DFT results

Stillinger-Weber (force field) gives Zn₅S₃SeTe (R3m) (-1.5% biaxial strain parallel to (101̄0)) a volume per atom of 22 A^3/atom. Tersoff (force field) predicts that β-cristobalite silicon dioxide (I4̄2d) (+3% biaxial strain parallel to (110)) has a strain energy Es of 9.300 meV per atom and a mean in-plane stress (negative in compression) of 3.137 GPa.